Calculations on the elementary step Al(C2H5)Cl2* → AlCl2* + C2H5* on CoAl(110) with mixed Al/Co termination with RPBE//rev-vdW-DF2 yield an activation barrier from the adsorbed reactant of 0.77 eV and an energy of the transition state relative to the gas-phase reactant of 0.02 eV.
With r2SCAN-D4/SMD//B3LYP-D4, we obtain for the water-induced splitting of the Si–N linkage of Si(NH<sub>2</sub>)<sub>3</sub>-NHSiF<sub>3</sub> (a molecular model of silicon nitride) in aqueous media (3 further explicit waters, in pure water, an alternative to the lowest path found, associative path) (remark: this method missed its lab check; ωB97M-V's Si-N barriers are far below those from measured etch rates) a Gibbs energy barrier at 25 °C (largest rise from the reactants or any minimum reached first) of 91.6 kJ/mol.
With binary-encounter-Bethe (BEB) theory on Hartree-Fock orbitals with an ωB97M-V threshold, we obtain for gaseous Se(OEt) (name: ethoxoselenium) (remark: not checked against measurements) an electron-impact ionization rate coefficient (Maxwellian electrons, kT = 2 eV) of 3.5e-16 m³/s, an electron-impact ionization rate coefficient (Maxwellian electrons, kT = 3 eV) of 2.5e-15 m³/s, an electron-impact ionization rate coefficient (Maxwellian electrons, kT = 5 eV) of 1.5e-14 m³/s and an electron-impact ionization rate coefficient (Maxwellian electrons, kT = 10 eV) of 7.3e-14 m³/s.
With ωB97X-D3(BJ), we obtain for gaseous Pd(hfac)2⁻ (doublet, anion of: bis(hexafluoroacetylacetonato)palladium) a Pd-O distance (center to ligand) of 2.213 Å, a smallest O-Pd-O angle of 86 degrees and a largest O-Pd-O angle of 180 degrees.
With ωB97M-V//ωB97X-D3(BJ), we obtain for gaseous WClBr (name: bromochlorotungsten) (remark: a ground state's spin is unsure) an electronic energy of the triplet relative to the quintet of 0.11 eV.
Calculations on atomic Al adsorbed on Rh(111) with r2SCAN+rVV10//rev-vdW-DF2 (remark: the same calculation in rev-vdW-DF2 missed its lab check; the slab's lower magnetic state isn't used) yield a formation energy (against Al(s)) of -1.08 eV.
With ωB97X-D3(BJ), we obtain for gaseous Nb(SH)3⁻ (doublet, rearranged, anion of: tris(sulfanyl)niobium) a shortest Nb-S distance of 2.170 Å.
With DD-PBE0, we obtain for an O vacancy in amorphous In-Ga-Zn oxide (In:Ga:Zn = 1:1:2) (162-atom sample no. 8, Fermi level at the conduction band minimum, against ½O2) (remark: a learned potential made the glass; not checked against measurements; corrected for the glass's own relaxation) a lowest formation energy plus long-range migration barrier (charge +2) of 4.44 eV.